the gas-phase reaction Ti(C5Me5)(OH)3 → Ti(C5Me5)(OH)2 + OH
functional: a collision-limit estimate on r2SCAN-D4//PBE0-D3(BJ)
remark: not checked against measurements
maximum possible log10 k∞ at 200 °C, k∞ in s⁻¹: -27.9
maximum possible log10 k∞ at 300 °C, k∞ in s⁻¹: -19.8
maximum possible log10 k∞ at 400 °C, k∞ in s⁻¹: -14.1

polar orthorhombic (Pca21) HfO2 with Al on 6.25% of the cation sites and compensating vacancies on 1.56% of the O sites, (111) film at +2% biaxial strain, one quasi-random Hf30Al2O63 cell, uniform polarization reversal with oxygen crossing the cation planes, through Pbcm
functional: r2SCAN+rVV10
remark: this method missed its lab check; real films switch at far lower fields
intrinsic coercive field from max. dE/dP along the path, forward switching: 16.0 MV/cm
intrinsic switching field from the maximum slope of the energy path, backward: 17.1 MV/cm

vacancy of Te beside a vacancy of Te across the layer in free-standing monolayer 2H-WTe2
functional: r2SCAN+rVV10
preferred charge state when the Fermi level lies at the middle of the band gap: 0.00 e

gas-phase EI fragmentation ZrCl₃Br + e⁻ → [ZrCl₃]⁺ + Br + 2e⁻
functional: B2GP-PLYP-D3(BJ)//ωB97X-D3(BJ)
remark: not checked against measurements
0 K thermochemical threshold energy: 12.14 eV

amorphous SiO₂ surface bearing 4.1 OH groups per nm², reaction [CH2O3S]H* + RuO4 → [CH2O3S]ORuO2(OH)* at a full inhibitor layer of methanesulfonic acid (bound by MeSO3H + OH* → CH3SO3* + H2O; 3.4 per nm²), 1.45 nm² supercell, gas pressure 10 Pa
functional: transition-state theory on HSE06-D3(BJ)//r2SCAN+rVV10
remark: not checked against measurements; an unconfirmed saddle; one patch of a glass that a learned potential made; the slab has a lower form; with estimated vibrations
Arrhenius activation energy for reaction from the adsorbed state (250 °C): 1.35 eV
common logarithm of the forward reaction rate coefficient (per second, from the adsorbed state) at 250 °C: -1.5
lg(k_rev/s⁻¹), T = 250 °C: -13.8
log10 of the fraction of impinging molecules that react at 250 °C: -12.5

reaction SiCl* + H* → HCl* + Si* on Si-terminated C49-TiSi2(021) (axes a < c < b)
functional: harmonic transition-state theory on optB88-vdW//rev-vdW-DF2
remark: the same calculation in rev-vdW-DF2 missed its lab check on barriers
log10 of the forward reaction rate per site in s⁻¹ at unit coverages and 200 °C: -4.0
log10 of the forward reaction rate per site in s⁻¹ at unit coverages and 300 °C: -1.0
log10 of the forward reaction rate per site in s⁻¹ at unit coverages and 400 °C: 1.2
log10 of the reverse rate constant in s⁻¹ at 300 °C, per site at unit coverages: 9.9

gas-phase reaction e + GaH₂(OH) → GaH(OH) + H⁺ + 2e
functional: B2GP-PLYP-D3(BJ)//ωB97X-D3(BJ)
remark: not checked against measurements
0 K thermochemical threshold energy: 16.86 eV

HCOOH/NiSi(010), clean surface, Pnma setting (b shortest), adsorbed as the whole molecule, 0.89 per square nanometre
functional: vdW-DF2
remark: not checked against measurements; the thin slab distorts; the surface is metastable, as it has a lower form
binding energy to the surface (negative if bound): -1.05 eV

the reaction HCHO* → HCO* + H* on Ir(111) precovered with 1.9 (MeCp) per nm², 1.61 nm² cell
functional: r2SCAN+rVV10//rev-vdW-DF2
remark: not checked against measurements
reaction energy for separately adsorbed reactants and products: -0.64 eV

F-terminated Si(110) (one F per surface Si atom), etch step (*Si)SiF3 → *SiF + SiF2(g) (SiF2 leaving; once the site has reacted with 2 F2), computational cell spanning 1.25 nm² in the surface plane
functional: HSE06-D3(BJ)//r2SCAN+rVV10 with a ωB97M-V cluster correction
remark: r2SCAN+rVV10 missed its lab check on barriers; may include the relief of strain in an etched pit
ΔE‡_rev (adsorbed products → TS): 0.84 eV

1L-GeS in the SnS-type phase, at -4% biaxial strain, uniform polarization reversal at fixed lattice, s is the path length over all atoms
functional: r2SCAN+rVV10
remark: not checked against measurements
metal off-centering along the armchair direction at s = 0.18 Å: 0.49 angstrom
metal off-centering along the armchair direction at s = 0.37 Å: 0.35 angstrom
metal off-centering along the armchair direction at s = 0.56 Å: 0.21 angstrom
metal off-centering along the armchair direction at s = 0.83 Å: 0.04 angstrom
metal off-centering along the armchair direction at s = 1.25 Å: 0.00 angstrom

the gas-phase dissociative electron attachment e⁻ + GaF2(OH) → GaF2⁻ + OH
functional: CCSD(T)//ωB97X-D3(BJ)
remark: not checked against measurements
0 K thermochemical threshold energy: 1.45 eV

reaction Rh(cod)(Cp)* → Rh(cyclo[CCHCHCHCH])(cod)* + H* on Rh(111) precovered with 10.2 H per nm², 1.57 nm² cell, cod: 1,5-cyclooctadiene
functional: harmonic transition-state theory on rev-vdW-DF2
remark: this method missed its lab check on clean surfaces' barriers; the barrier may be too high, as the path starts above the reactants' lowest state; may be too fast, as any rise to the separated fragments isn't counted
log10 of the forward rate coefficient in s⁻¹ at 200 °C: 9.9
log10 of the forward rate coefficient in s⁻¹ at 300 °C: 10.5
log10 of the forward rate coefficient in s⁻¹ at 400 °C: 10.9

HF adsorption complex on hydroxylated rutile SnO₂(110) (4.7 terminal OH/nm², 4.7 bridging OH/nm²), adsorbed as the whole molecule, 0.78 per square nanometre
functional: RPBE-D3//r2SCAN+rVV10
remark: not checked against measurements; partly dissociated, with a bond stretched by over 18%; depends on the slab's thickness
binding energy to the surface (negative if bound): -0.50 eV

amorphous In-Ga-Zn oxide (In:Ga:Zn = 3:1:2), O atom (bonded to 1 In, 1 Ga and 1 Zn; 3.78 Å from the defect) at an O vacancy (charge +2; the missing O was bonded to 1 In and 3 Zn; nearest metals Zn at 2.2 Å, In at 2.3 Å, Zn at 2.5 Å, Zn at 2.5 Å and Zn at 3.4 Å)
functional: DFT (r2SCAN)
remark: such values missed their lab check; a learned potential made the glass
¹⁷O C_Q: 4.69 MHz
quadrupolar asymmetry parameter ηQ: 0.32

polar o-ZrO₂ co-doped on the cation sublattice with In (6.25%) and Nb (6.25%), fully relaxed (zero stress), one Zr₂₈In₂Nb₂O₆₄ SQS realization, single ferroelectric domain, Voigt axes 1 ∥ long lattice vector and 3 ∥ P counted from fluorite
functional: hybrid DFT (HSE06)
remark: not checked against measurements
elastic constant C11: 309 GPa
elastic constant C22: 390 GPa
elastic constant C33: 384 GPa
elastic constant C23: 127 GPa
elastic constant C13: 85 GPa
elastic constant C12: 119 GPa

amorphous InGaZnO4 (cooled at 270 K/ps), Zn atom (bonded to 4 O; 4.00 Å from the defect) at an O vacancy holding two H (charge 0; as two H on metals; the missing O was bonded to 1 In, 1 Ga and 2 Zn; nearest metals Ga at 1.8 Å, Zn at 2.0 Å, In at 2.2 Å, Zn at 2.3 Å and In at 3.6 Å)
functional: DFT (r2SCAN)
remark: such values missed their lab check; a learned potential made the glass
QCC C_Q for Zn-67: 20.7 MHz
quadrupolar asymmetry parameter ηQ: 0.12

gas-phase dissociative ionization e⁻ + P(tBu)Cl2 → PCl2⁺ + tBu + 2 e⁻
functional: PBE0-D3(BJ)//ωB97X-D3(BJ)
remark: not checked against measurements
0 K thermochemical threshold energy: 11.28 eV

sp²-bonded a-BN, reaction B-N + HF → B-F + H-N of one molecule with one B-N bond, one scissile bond of 1.48 Å selected for a low-lying transition state, with 3 N around the target B and 3 B around the leaving N, whose other bonds are at 102° and 143° to it
functional: r2SCAN on r2SCAN+rVV10 geometries
remark: not checked against measurements; the glass is a bond-switching model
encounter complex energy relative to the infinitely separated molecule and glass: -0.42 eV

non-crystalline In-Ga oxide of metal composition In:Ga = 1:1, Ga atom (with a share of the trapped electrons; neighbours O at 1.84, 1.94, 2.04 and 2.12 Å; nearest metal In at 2.76 Å; 1.73 Å from the defect) at an O vacancy (charge 0; the missing O was bonded to 3 In and 1 Ga; nearest metals Ga at 1.7 Å, In at 2.0 Å, In at 2.5 Å, In at 2.7 Å and In at 3.2 Å)
functional: LAK ΔSCF on r2SCAN geometries
remark: not checked against measurements; a learned potential made the glass; it may ionize in a larger cell
Ga 2p chemical shift in binding energy, referenced to the average of all Ga sites in the defect-free film: -0.97 eV

aqueous etch step in which water, assisted by HF, cleaves the Si-Si bond of the Si cluster model Si(SiH₃)F₂-SiH₃, with 3 extra explicit water molecules and 1 M etchant, via an associative route
functional: LC-ωPBE-D3(BJ)/SMD//B3LYP-D4
remark: this method missed its lab check
relative free energy of the product complex (PC) at 25 °C, with the sum of the isolated reactants set to zero: -86.1 kJ mol⁻¹

amorphous In-Ga-Zn oxide (In:Ga:Zn = 5:1:6), O atom (neighbours Ga at 1.92 Å (which has 5 O), In at 2.25 Å (5 O), In at 2.27 Å (5 O), In at 2.43 Å (6 O), In at 2.51 Å (6 O); 2.55 Å from the defect) at interstitial H (charge -1; as H on metal; nearest metals In at 2.1 Å, In at 2.2 Å, In at 2.2 Å, In at 2.9 Å and Zn at 2.9 Å)
functional: LAK ΔSCF on r2SCAN geometries
remark: not checked against measurements; a learned potential made the glass; usually not the lowest form at this charge; without the cell's charged background, about 0.2 eV higher per unit of positive charge
O 1s chemical shift in binding energy, referenced to the average of all O sites in the defect-free film: -0.23 eV

a free-standing (110) film of 6 cation layers cut from tetragonal (P42/nmc) Hf0.5Zr0.5O2, indexed on a 3.6 × 3.6 × 5.2 Å cell, Hf and Zr in alternate planes, 2×1 cell, bare, held to its symmetry
functional: r2SCAN+rVV10
remark: not checked against measurements; keeps its phase only while its symmetry is held
avg. bond length of surface O (CN = 2): 2.04 angstrom
mean QTAIM charge of surface O with 2 nearest-neighbour cations: -1.27 e
avg. bond length of surface O (CN = 4): 2.25 angstrom
mean QTAIM charge of surface O with 4 nearest-neighbour cations: -1.34 e

Ba-substituted rocksalt MgO (2 Ba_Mg per 16-f.u. cell), one quasi-random cell, stress-free, space group Fmm2, pseudocubic axes a ≤ b ≤ c, single domain at 0 K and fixed strain
functional: r2SCAN+rVV10 with PBEsol's Born charges and ε∞
remark: this method missed its lab check; the rock-salt cell is partly reconstructed; r2SCAN+rVV10 misses the rise in permittivity seen in real (Be,Mg)O films
mean static dielectric constant ε0: 11.6
static dielectric constant ε0 in the a direction: 9.94
b-axis static dielectric constant: 12.4
static dielectric tensor component εcc: 12.4